Computed values

With DFT-r2SCAN, we obtain for orthorhombic Mg$_{3}$CrH$_{7}$ (Cmcm, orthorhombic) an avg. Bader vol. (Mg) of 6.0 Å^3, an avg. Bader vol. (Cr) of 12.2 Å^3 and an avg. Bader vol. (H) of 10.1 Å^3.